Simulation summary

With r2SCAN+rVV10, we obtain for a free-standing (101) film of 8 cation layers cut from polar orthorhombic (Pca21) HfO2 (polar axis c, at +1.5% biaxial strain, bare) (remark: not checked against measurements; it may have no barrier to the lower form; only metastable) a polar displacement in the film's middle as a share of the bulk's (along the bulk's direction) of 52 %, a polar displacement of the cations relative to the anions in the film's middle (in-plane magnitude) of 0.150 Å and a polar displacement of the cations relative to the anions in the film's middle (toward the positive face) of 0.059 Å. With r2SCAN+rVV10, we obtain for a free-standing (111) slab of polar orthorhombic (Pca21) Hf0.5Zr0.5O2 with 5 cation layers (c as the polar axis, Hf layers alternating with Zr layers, 45 Å² surface cell with 2 H2O added to each side and 1 H⁺ removed from the positive side and placed on the negative side) (remark: not checked against measurements) a polar displacement in the film's middle as a share of the bulk's (along the bulk's direction) of 105 %, a polar displacement of the cations relative to the anions in the film's middle (in-plane magnitude) of 0.245 Å and a polar displacement of the cations relative to the anions in the film's middle (toward the positive face) of 0.177 Å. With r2SCAN+rVV10, we obtain for an unsupported w-AlN(0001) film (P6_3mc, 4 cation layers) (OH⁻/H⁺ adsorbed on the positive/negative polar surface, 3 of each per 2×2 supercell of area 33 Å²) (remark: not checked against measurements) a polar displacement in the film's middle as a share of the bulk's (along the bulk's direction) of 121 %, a polar displacement of the cations relative to the anions in the film's middle (in-plane magnitude) of 0.013 Å and a polar displacement of the cations relative to the anions in the film's middle (toward the positive face) of 0.710 Å. With r2SCAN+rVV10, we obtain for a free-standing (11-20) film of 10 cation layers cut from wurtzite (P63mc) GaN (at -2% biaxial strain, bare) (remark: not checked against measurements) a polar displacement in the film's middle as a share of the bulk's (along the bulk's direction) of 100 %, a polar displacement of the cations relative to the anions in the film's middle (in-plane magnitude) of 0.610 Å and a polar displacement of the cations relative to the anions in the film's middle (out-of-plane magnitude) of 0.000 Å. Calculations on a free-standing (001) film of 4 cation layers cut from polar orthorhombic (Pca21) ZrO2 (polar axis c, 1×2 cell, with 1 × (O²⁻ added on the positive face and O²⁻ taken off on the negative face) per 53 Å² cell) with r2SCAN+rVV10 (remark: not checked against measurements; it may have no barrier to the lower form; only metastable) yield a polar displacement in the film's middle as a share of the bulk's (along the bulk's direction) of 116 %, a polar displacement of the cations relative to the anions in the film's middle (in-plane magnitude) of 0.022 Å and a polar displacement of the cations relative to the anions in the film's middle (toward the positive face) of 0.336 Å. With r2SCAN+rVV10, we obtain for a free-standing (0001) film of 4 cation layers cut from wurtzite (P63mc) ZnO (2×2 cell, with 2 × (OH⁻ added on the positive face and H⁺ added on the negative face) per 36 Å² cell) (remark: not checked against measurements) a polar displacement in the film's middle as a share of the bulk's (along the bulk's direction) of 103 %, a polar displacement of the cations relative to the anions in the film's middle (in-plane magnitude) of 0.014 Å and a polar displacement of the cations relative to the anions in the film's middle (toward the positive face) of 0.643 Å.